Zn$_{3}$CdMgTe$_{5}$(100) slab (Imm2, orthorhombic), 6.6 Å thick; DFT-LDA; CBM depth below vacuum 3.8 eV